DFT results

When Ca substituting for Al paired with Si substituting for Al (CaAl–SiAl) in corundum (Al2O3) (charge -2, atom: Ca with 6 O at 2.06 to 2.34 Å, part of the defect) is calculated with r²SCAN, the Bader charge of Ca (ground state) is 1.49 e.
When an Ca atom inserted into amorphous SiOCN containing 11% H (charge q = 0, average of all cells) is calculated with r²SCAN (remark: the glass is a bond-switching model), the Bader charge of Ca (at the start of migration) is 1.63 e, the net spin moment (at the start of migration) is 0.0 μB, the distance from Ca to its nearest atom (at the start of migration) is 2.26 Å and the strain energy of the glass (at the start of migration) is 5.75 eV.
We ran r²SCAN on vacancy-mediated Ca diffusion in hexagonal Re [P6_3/mmc] (substitutional on the Re site, paired with V_Re) and found that its Bader charge of Ca (in the lowest state) is 1.15 e, its magnetic moment of Ca (in the lowest state) is 0 μB, its relaxation volume (in the lowest state) is 3.4 Å³ and its shortest Ca-Re distance (in the lowest state) is 2.68 Å.
We ran r²SCAN on migration of the Ca interstitial in cubic WN [Pm-3m] and found that its Bader charge of Ca (in the lowest state) is 1.24 e, its magnetic moment of Ca (in the lowest state) is 0 μB, its relaxation volume (in the lowest state) is 10.8 Å³ and its shortest Ca-N distance (in the lowest state) is 2.17 Å.